Simulation summary

OFR2 predicts that Se$_{Sb}$ in NaHgPbSb (#216) (1 out of 8) has a substitution energy E$_{sub}$ of -0.56 eV.